formula, symmetry, case, method, calculated max. energy gap near EF [eV], calculated energy separation between the highest filled and lowest empty states [eV], measured
low cristobalite (SiO2), -, -, LDA, 5.506, 5.506, "SiO2 (amorphous, fused silica): band gap 8.7 eV"
Nb1 O5 V1, "P1, #1", "neutral Vac_O (next to 2 Nb and 1 V), calculated in a cell of 28 atoms", revPBE, 1.600, 0.248, -